Within r2SCAN meta-GGA, hexagonal YCuIn (space group P-62m) is found to have a r2SCAN work of adhesion to Mg(0001) of 1.54 J m-2 and a Wad/W_coh with Mg(0001) (r2SCAN) of 1.26.
rhombohedral Sc₂NbWC₃H (space group R-3m) was studied in r2SCAN meta-GGA, where its r2SCAN work of adhesion to Mg(0001) equals 0.65 J m-2, its γ_int with Mg(0001) (r2SCAN) equals 0.46 J m-2 and its Wad/W_coh with Mg(0001) (r2SCAN) equals 0.53.
Within r2SCAN meta-GGA, Y3NiRh2Al3 (space group P-62m) (partner: Mg(0001)) is found to have a r2SCAN work of adhesion to Mg(0001) of 1.71 J m-2.